First-principles data

formula & symmetry & case & method & result \\
\hline
Sr3CuIrO6 & C2/c, monoclinic & (11-1) surface plane, terminated by Sr over Sr and 2 O, from the bulk band edges & r2SCAN & E_vac − E_CBM 1.95 eV \\
dittmarite-type NH4CoPO4·H2O & - & (010) surface plane, terminated by 2 H over N, 2 H and O & r2SCAN+U+rVV10 & magnetic moment within the atomic spheres of the uppermost Co atoms 2.61 μB \\